Computed values

At the RPBE on rescaled r2SCAN geometries level, a free-standing 0.66 nm thick (001) film of Al3Hf (I4/mmm) (D022 structure, 3 atomic layers, both faces Al-terminated, 300 K, current along [110]) (remark: not checked against measurements) shows a ballistic conductance per width (Fermi level shifted by -0.2 eV) of 3.72 G₀/nm, a ballistic conductance per width (Fermi level shifted by -0.1 eV) of 3.89 G₀/nm, a ballistic conductance per width (Fermi level shifted by +0.1 eV) of 6.05 G₀/nm and a ballistic conductance per width (Fermi level shifted by +0.2 eV) of 6.26 G₀/nm.
According to ωB97M-V//ωB97X-D3(BJ), the vapor-phase conversion of InF3 and GeH3 into InF2 and GeH3F by an abstraction mechanism has a reaction enthalpy at 298 K of -103.9 kJ/mol, a Gibbs energy of reaction at 100 °C and 1 bar of -105.7 kJ/mol, a Gibbs energy of reaction at 200 °C and 1 bar of -106.1 kJ/mol, a Gibbs energy of reaction at 300 °C and 1 bar of -106.5 kJ/mol and a Gibbs energy of reaction at 400 °C and 1 bar of -106.8 kJ/mol.
According to DFT-PBEsol, B diffusing along the (10-12)[1-210] STGB of hcp Ru (remark: the same calculation in r2SCAN missed its lab check) has an activation energy including any defect formation (along [1-210]) of 0.89 eV, an activation energy including any defect formation (along [10-1-1]) of 2.64 eV, an activation energy in the easiest direction minus the bulk's of -0.92 eV and an activation energy in the easiest direction minus the bulk's, plus the segregation energy of -1.93 eV.
According to r2SCAN+rVV10//rev-vdW-DF2, the reaction Ni(tmeda)Cl2* → NiCl2* + tmeda* on Ni/Si-terminated NiSi(111) precovered with 5.2 Cl per nm² (1.54 nm² cell, tmeda: tetramethylethylenediamine) (remark: the same calculation in rev-vdW-DF2 missed its lab check on clean surfaces' barriers; the layer rearranges into a higher form than its reference, and a lower one may exist; the search may have missed a lower arrangement of the layer; the path may rise further; only an estimate, as no saddle converged; may be bound too weakly, as this method favours another spin; the top lies below the separated reactants or products) has an activation barrier from the adsorbed reactant of -0.09 eV.
At the r2SCAN+rVV10 level, a gain peak (mostly the O-H stretch of hydrogen-bonded OH bonded to two Hf; the 2nd highest in wavenumber of 3 such) in the infrared difference spectrum (after less before, reacting groups only, field normal to the surface, 20 cm-1 line width) of the step O-H* + TaCl5 → O-TaCl4* + HCl on HfO2(-111) (monoclinic, hydroxylated, terminal OH 2.3/nm², bridging OH 2.3/nm²) (computational cell 1.3 nm² in area) (remark: not checked against measurements; the product may have lower forms) shows an infrared intensity gained (per cell, as that of one line of the same height) of 15 km/mol.
According to DFT-r2SCAN, a free-standing (100) nanofilm (thickness 0.5 nm) of Al2Au (Fm-3m, cubic) (3-layer slab, Al-terminated on both sides) has a density of states at the Fermi level of 0.707 states/(eV atom).
According to TASK, a Ge vacancy near the interface of SiO2 on Ge(001) (3.4 Å into the Ge from interface 1, at a site bonded to 4 Ge) (remark: one site in one model; one charge is only metastable; not converged with the cell's size; the same calculation in HSE06 missed its lab check) has a transition level above valence band of Ge (-2/-3) of 0.79 eV and a transition level above valence band of Ge (-3/-4) of 1.12 eV.
At the HSE06 on r2SCAN geometries level, Br-doped wurtzite CdSe (P6₃mc) with Br on 2.78% of the Se sites (4.9×10²⁰ cm⁻³) (ordered neutral dopants, r2SCAN+rVV10 lattice parameters of the pristine host, spin-orbit coupling neglected) (remark: this method missed its lab check) shows a theoretical change in the band gap (undoped host with as many electrons in jellium) of -0.058 eV, a rise of the absorption edge (undoped host with as many electrons in jellium) of 1.222 eV, an optical effective mass (undoped host with as many electrons in jellium) of 0.312 m_e and a unscreened plasma energy (undoped host with as many electrons in jellium) of 1.47 eV.